Computed values

Mg2Zn4S5Te (#143), neutral missing Zn atom (VZn) (next to 4 S), 36-site supercell, all Δμ = 0 relative to the elemental phases by GGA-PBEsol => defect formation energy 4.17 eV
Pd12CuSn3 (#123), neutral Cu-on-Sn antisite (CuSn) (site 2 of 2), 32-site supercell, all Δμ = 0 relative to the elemental phases by r²SCAN => defect formation energy 1.77 eV